First-principles data

* Al5Ni2Ge (space group P21/m), (100) face, without spin polarization: r²SCAN surface energy per unit area 1.1 J/m2
* GaZn8Pd24La12 (space group Pm-3m): r²SCAN modulus of rigidity 36 GPa, Young's modulus 95 GPa
* Ti2DyNaO6 (space group Pmn21), (010) face: r²SCAN (remark: 4f levels left out) valence band maximum below the vacuum level 7.0 eV
* AlLiC (space group Pnma): DD-r²SCANH computed band gap Eg 2.0 eV
* CoNiSi2 (space group Pmn21): r²SCAN theoretical density 6.17 g cm⁻³, energy relative to competing phases 27 meV/atom, cohesive energy of the solid 5.13 eV atom⁻¹, density of states at the Fermi level 0.27 per eV per atom
* TaRbTeO6 (space group P4122): r²SCAN heat of formation -2.1 eV atom⁻¹
* CdGa2SiP4 (space group Pmn21), (010) surface: r²SCAN+rVV10 surface energy per unit area 0.9 J/m2
* AlGa3In8As12 (space group P1): HSE net spin moment 0.0 μ_B/atom
* IrRh5As3 (space group I-4m2): r²SCAN incompressibility 218 GPa
* ordered Mg1.5Hg0.5SnSe4 (space group C2/m): HSE computed band gap Eg 0.8 eV
* Ga7Rb2Te (space group R-3m): r²SCAN+rVV10 theoretical density 4.62 g cm⁻³, energy relative to competing phases 36 meV/atom, cohesive energy of the solid 2.87 eV atom⁻¹, density of states at the Fermi level 0.15 per eV per atom
* WCu2O4 (space group C2/c): r²SCAN heat of formation -1.5 eV atom⁻¹
* ordered In0.5Al0.5Sb0.5As0.5 (space group R3m): r²SCAN+rVV10 theoretical density 4.92 g cm⁻³, energy relative to competing phases 79 meV/atom, cohesive energy of the solid 3.39 eV atom⁻¹
* InSiS (space group R-3m): optB86b-vdW net spin moment 0.0 μ_B/atom
* Ni2Mn5O12 (space group P2/m): r²SCAN+U maximum local magnetic moment 2.76 Bohr magnetons, magnetization 0.85 T, energy of the lowest non-ferromagnetic order relative to the ferromagnetic state -16 meV per magnetic atom
* Be3ZnTe4 (space group P-43m): r²SCAN modulus of rigidity 37 GPa, Young's modulus 90 GPa
* BiYLi2Te (space group P-3m1): r²SCAN+D4 heat of formation -1.1 eV atom⁻¹
* BaSrO2 (space group R-3m), (10-17) surface: r²SCAN+rVV10 surface energy per unit area 0.8 J/m2
* GaCoSc (space group Pnma): r²SCAN maximum local magnetic moment 1.21 Bohr magnetons, magnetization 0.00 T, spin polarization ratio at the Fermi energy (absolute value) 0.00 %, energy of the lowest non-ferromagnetic order relative to the ferromagnetic state -54 meV per magnetic atom
* La4O (space group P63mc), no spin: r²SCAN theoretical density 6.47 g cm⁻³, cohesive energy of the solid 4.88 eV atom⁻¹, density of states at the Fermi level 0.921 per eV per atom
* Sr2FeTiO6 (space group Fm-3m): r²SCAN heat of formation -2.8 eV atom⁻¹
* Ti12O23 (space group C2/m), (001) surface: r²SCAN surface energy per unit area 0.6 J/m2
* Hf5CN4 (space group R-3m): r²SCAN volume 12 A^3/atom
* WCu4O5 (space group I-4): r²SCAN+U+rVV10 modulus of rigidity 13 GPa, Young's modulus 35 GPa
* Al3FeLa4O12 (space group R-3c): r²SCAN+U modulus of rigidity 96 GPa, Young's modulus 248 GPa
* Al3Hf11B16 (space group P-6m2): r²SCAN heat of formation -0.9 eV atom⁻¹
* NbSc4Sr2Ba3O13 (space group P-1): r²SCAN volume 15 A^3/atom
* Al2Cu2Sr3O5Se2 (space group I4/mmm): r²SCAN volume 14 A^3/atom
* K2MgZnAs2 (space group Ibam): r²SCAN+rVV10 volume 25 A^3/atom
* Al5C3N (space group P63/mmc): r²SCAN theoretical density 3.08 g cm⁻³, energy relative to competing phases 47 meV/atom, cohesive energy of the solid 5.55 eV atom⁻¹; vs experiment: Al5C3N (P63mc): density 3.039 g/cm³ (X-ray density, X-ray diffraction)
* Al7Re8Si9 (space group P4mm): r²SCAN volume 13 A^3/atom
* CeZr3C2N2 (space group P21/m): r²SCAN heat of formation -1.4 eV atom⁻¹